Crystal & Symmetry & Case & Functional & Work function [eV] \\
\hline
ZrSb & Cmcm & (010) surface & r2SCAN & 4.50 \\
tetragonal Mo4 W3 & I4/mmm, #139 & (107) surface & r2SCAN & 4.64 \\
cubic Al1 Nb6 Sb1 & Pm$\bar{3}$, #200 & (221) surface & r2SCAN & 3.83 \\
monoclinic C3 Mo2 Ti2 & C2/m, #12 & (201) surface & PBEsol & 3.98 \\
orthorhombic Co1 Ho1 Si2 & Cmcm, #63 & (101) surface, spin polarisation off & r2SCAN & 4.16 \\
orthorhombic Pt1 Y2 & Pnma, #62 & (112) surface & r2SCAN & 3.35 \\
orthorhombic Au1 Si1 & Pnma, #62 & (010) surface & r2SCAN & 4.74 \\
monoclinic Fe1 Si3 & P2$_{1}$/m, #11 & (10$\bar{1}$) surface, spin polarisation off & r2SCAN & 4.62 \\